Formula, Symmetry, Functional, Atomic volume [Å³/atom]
Sr₂RuSnO₆, "I4/m, #87", GGA-PBE, 13.2
Al₃P₂As, "Imm2, #44", GGA-PBE, 21.8